{"formula": "H2O2-mediated Ta–O bond scission in the Ta2O5 model cluster TaO(OH)2-OTaO(OH)2 in water without cleavage of the etchant's O–O bond", "case": "1 M etchant, 3 more waters treated explicitly, bond from the metal to the incoming group forms first", "xc": "PBE0-D3(BJ)/SMD//B3LYP-D4", "remark": "this method missed its lab check; includes the metal's uptake of water; the metal may hold too few waters; forms with a further bridge, which can be much lower, were left out", "G_rel of the 1st TS (forming Ta–O bond, 25 °C, zero at separated reactants) [kJ mol⁻¹]": -36.2, "G_rel of the 1st intermediate (intact bond, new metal-bound group other than H2O, T = 25 °C, referenced to separated reactants) [kJ mol⁻¹]": -64.8, "Gibbs free energy change at 25 °C from the separated reactants to the second intermediate, with the bond intact and a new non-water ligand on the metal center [kJ mol⁻¹]": -66.9, "ΔG‡ of TS3 (step with 2 H transfers) with respect to the separated reactants at 25 °C [kJ mol⁻¹]": -38.0, "relative Gibbs energy of IM3 (bond unbroken, new non-aqua ligand on the metal center, separated reactants = 0, 25 °C) [kJ mol⁻¹]": -73.7}
{"formula": "AlN", "case": "V_{N}-Hf_{Al}, charge -1, spin 1/2, about C1 symmetry, nucleus: Al with 4 N at 1.87 to 1.90 Å, 5.3 Å from the atom with the most spin", "xc": "r2SCAN on HSE06 geometries", "e²qQ/h of ²⁷Al [MHz]": -2.36, "site spin magnetisation (Voronoi-cell integration) [electrons]": 0.010}
{"formula": "bixbyite Y2O3", "case": "Si_{Y}-N_{O}, charge 0, C1 symmetry, local vibrational mode: the 4th highest of 4, mainly a stretch of O-Si", "xc": "r2SCAN", "angle between ⟨110⟩ and the displacement of the defect Si atom [degrees]": 15}
{"formula": "Al(CH3)3* + Ti(CH3)Cl3* -> Al(CH3)3Cl* + Ti(CH3)Cl2* on Al-terminated Al3Ti (110)", "xc": "harmonic transition-state theory on rev-vdW-DF2", "remark": "this method missed its lab check on barriers; the program warned about an electronic state; only an estimate, as no saddle converged; further bonds break past the saddle", "log10(kf/s⁻¹) at 200 °C, per site at unit coverages": -1.1, "log10(kf/s⁻¹) at 300 °C, per site at unit coverages": 1.6, "log10(kf/s⁻¹) at 400 °C, per site at unit coverages": 3.4, "300 °C reverse rate constant per site at unit coverages, log10(k/s⁻¹)": 5.8}
{"formula": "MoP", "sg": "P-6m2", "case": "vacancy-mediated Y diffusion, substituting for Mo, as a complex with a vacant Mo site", "xc": "RPBE on r2SCAN geometries", "remark": "the same calculation in r2SCAN missed its lab check; a structure wasn't relaxed in its final electronic state", "activation energy of diffusion at a fixed vacancy concentration [eV]": 3.58}
{"formula": "ZrSiO4", "sg": "I41/amd", "case": "Rh_{Zr} defect", "xc": "DD-RSH-CAM", "remark": "a further charge may be stable", "highest stable charge q [e]": 3}
{"formula": "Zr substituting for Al at the (101)[010] symmetric tilt grain boundary in θ-CuAl2", "case": "substituting on the most open Al site, one solute atom per 0.92 nm²", "xc": "r2SCAN", "remark": "not checked against measurements; a lower structure of the clean boundary exists", "segregation energy relative to a substitutional site in bulk CuAl2 (negative = favorable segregation) [eV]": 0.07}
{"formula": "non-crystalline HfSiO4", "case": "reaction Si-O + CH3OH → Si-OCH3 + H-O of one molecule with one Si-O bond, at one 1.59 Å bond picked for a low product, with the attacked Si bonded to 4 O, and the leaving O to 1 Si and 1 Hf at an angle of 103° to the bond, in the product", "xc": "r2SCAN+rVV10", "remark": "a learned potential made the glass; other bonds change too", "Si···O separation of the attacked centre and the leaving atom [Å]": 3.59, "Si(attacked)–O(molecule) distance [Å]": 1.63, "O–H distance (O from the molecule, H the transferred atom) [Å]": 2.59, "distance d(O–H) between the leaving and transferred atoms [Å]": 0.97}
{"formula": "PtCl2(CO) + SiHCl3 → PtH(SiCl3)Cl2(CO) (gas phase, oxidative addition)", "xc": "ωB97X-D3(BJ)", "remark": "a species has a lower, rearranged form", "Si–H distance in the product (broken bond) [Å]": 1.99, "Si–H Mayer bond order in the product (broken bond)": 0.27, "newly formed Pt–Si bond distance in the product [Å]": 2.32, "Mayer's bond order for the new platinum-silicon bond in the reaction product": 0.75, "newly formed Pt–H bond distance in the product [Å]": 1.58, "Mayer's bond order for the new platinum-hydrogen bond in the reaction product": 0.64}
{"formula": "an O vacancy with added H near the interface of Al2O3 on cation-terminated In0.5Ga0.5As(001)", "case": "0.1 Å into the In0.5Ga0.5As from interface 1, the upper cation-terminated (001) face of In0.5Ga0.5As against Al2O3", "xc": "HSE06", "remark": "one site in one model; shallow levels aren't counted; the passivant doesn't stay bonded at the defect", "defect charge q stable over the whole In0.5Ga0.5As bandgap [e]": 1}
{"formula": "MoCl5 on bare tetragonal rutile TiO2(110)", "case": "0.87 intact molecules per nm²", "xc": "r2SCAN+rVV10", "remark": "at best metastable, as a reacted form is lower in r2SCAN+rVV10", "Q_Bader(adsorbate), net [e]": 0.05, "vacuum energy level shift on adsorption [eV]": -0.72, "size of the Hirshfeld-partitioned spin moment on the adsorbed species [μB]": 0.99}
{"formula": "one extra water molecule, undissociated or as two hydroxyl groups, in amorphous Ga-Zn oxide with Ga:Zn = 1:2", "case": "mean over sites next to voids", "xc": "HSE06 (relaxed in HSE06)", "remark": "a learned potential made the glass; not checked against measurements, and a related check on crystals missed", "energy of two hydroxyls relative to the intact molecule [eV]": -0.43}
{"formula": "HfO2", "sg": "Pca21", "case": "Ta_{Hf}-C_{O}, charge -3, at a 4-fold site of O, C1 symmetry, local vibrational mode: the only one, mainly a stretch of Ta-C", "xc": "r2SCAN", "remark": "its lab check passed, but had no case like this", "harmonic vibrational frequency [1/cm]": 868, "harmonic vibrational wavenumber after ¹²C → ¹³C isotopic substitution of the defect's C [1/cm]": 840}
{"formula": "AlRh", "sg": "Pm-3m", "case": "Zr_{Al} defect", "xc": "PBEsol on r2SCAN geometries", "remark": "not checked against measurements", "defect formation energy of dissolved Zr, chemical potentials fixed by bulk Zr and bulk Al [eV]": 0.98}
{"formula": "(101)-oriented α-cristobalite SiO2 with a single-silanol surface concentration of 4.9 × 10¹⁴ cm⁻²", "case": "Si atom (in C3H9ClSbSiTe; bonded to 3 C and Te) of the adsorbed product of the step O-SbCl2* + Te(SiMe3)2 → O-SbCl(Te(SiMe3))* + SiMe3Cl (earlier: SbCl3 binds at O-H and loses Cl as HCl), surface concentration Γ = 0.61 nm⁻²", "xc": "r2SCAN on r2SCAN+rVV10 geometries", "remark": "the product may have lower forms", "ground-state partial charge on Si from Bader analysis [e]": 2.52}
{"formula": "clean GaN(10-10)", "case": "surface Ga atom (bonded to 3 N, and to O of the adsorbate; level with the adsorbate-free surface's top heavy atom; one of 2 alike) beside reacted RuO4 (split into O3Ru (on Ga and N) and O (on Ga)), surface concentration Γ = 1.01 nm⁻²", "xc": "PBEsol ΔSCF on r2SCAN+rVV10 geometries", "remark": "its lab check passed, but had no case like this; its calibration, in a metal, may not carry over; other products may be lower", "Ga 2p3/2 core-level binding energy (CLBE, from the surface's pre-adsorption vacuum level, aligned to one measured peak) [eV]": 1121.69}
{"formula": "non-crystalline SnO2", "case": "one H2 molecule, site of lowest insertion energy in one supercell, nearest atom of the unperturbed glass 1.91 Å from its center, tightest contact H–O 1.84 Å, thermal motion neglected", "xc": "r2SCAN+rVV10", "remark": "a learned potential made the glass; for the intact gas, which may also react with the glass", "Bader charge q_mol of the molecule [e]": 0.00, "bond length of the molecule [Å]": 0.756, "maximum host-atom displacement [Å]": 0.48, "deformation energy of the glass [eV]": 0.19}
{"formula": "CF4 on an otherwise clean Al(111) surface", "case": "0.91 intact molecules per nm²", "xc": "r2SCAN+rVV10", "shortest nonbonded F···Al distance between adsorbate F and surface Al [Å]": 3.60, "largest C-F bond length change upon adsorption [Å]": -0.001}
{"formula": "near-interface Ga_Hf in an a-HfO2/a-InGaZn4O7 stack", "case": "d = 2.1 Å from interface 2 into a-HfO2, local coordination 8 × O", "xc": "HISS", "remark": "one site in one model; involves a charge at which the stack's own anions bond to each other; the same calculation in HSE06 missed its lab check", "U_eff (q = +1) [eV]": 1.44, "U_eff (q = 0) [eV]": -1.33}
{"formula": "an α-In2Se3-type monolayer of Ga2S2Se (S-Ga-S-Ga-Se from the bottom)", "case": "the polar form is the one with its fourfold metal below, in a form with sixfold metals and the middle anion centred (AbCaB), on its own relaxed lattice", "xc": "r2SCAN+rVV10", "remark": "not checked against measurements", "relative energy with respect to the polar structure [meV per 5-atom cell]": 482.91}
{"formula": "amorphous Ga-Zn oxide (Ga:Zn = 2:1)", "case": "Ga atom (bonded to 4 O at 1.85 to 1.91 Å), defect-free, quenched sample 6", "xc": "HSE06 on r2SCAN geometries", "remark": "such values missed their lab check; a learned potential made the glass", "C_Q(⁷¹Ga) [MHz]": 21.6}
{"formula": "clean GaAs(110)", "case": "C atom (bonded to 3 H and C; 2.9 Å above the adsorbate-free surface's top heavy atom; one of 2 alike) of intact adsorbed AlEt3, surface concentration Γ = 0.74 nm⁻²", "xc": "PBEsol ΔSCF on r2SCAN+rVV10 geometries", "remark": "its lab check passed, but had no case like this; partly dissociated, with a bond stretched by over 18%", "C 1s core-level binding energy (CLBE, from the surface's pre-adsorption vacuum level, aligned to one measured peak) [eV]": 289.51}
{"formula": "rutile GeO2", "sg": "P42/mnm", "case": "Sc_{Ge} defect, net magnetization 1 μB (q = 0), 0 μB (q = -1)", "xc": "HISS", "remark": "from an extrapolated curve; such barriers missed their lab check, and real ones can be far lower", "Marcus activation energy for electron capture by the defect in charge state 0 [eV]": 1.26, "classical h⁺ capture barrier (CCD curve crossing, q_initial = -1) [eV]": 0.06, "non-radiative hole-capture barrier by Marcus theory, starting from charge state -1 [eV]": 0.07}
{"formula": "amorphous InGaZnO4 (cooled at 3 K/ps)", "case": "O atom (neighbours Ga at 1.87 Å (which has 4 O), Ga at 1.88 Å (4 O), In at 2.21 Å (5 O)), defect-free, quenched sample 6", "xc": "r2SCAN ΔSCF", "remark": "not checked against measurements; a learned potential made the glass", "O 1s core-level shift (CLS) from the mean O binding energy in the pristine film [eV]": 0.10}